DFT results

| Formula | Space group | Case | Theory | Effective mass of electrons [m_e] |
|---|---|---|---|---|
| orthorhombic GeMgN2 | Pna21 | +1% uniaxial strain along [010] | GLLB-SC | 0.28 |
| GaTe | - | atomically thin sheet | GLLB-SC | 0.31 |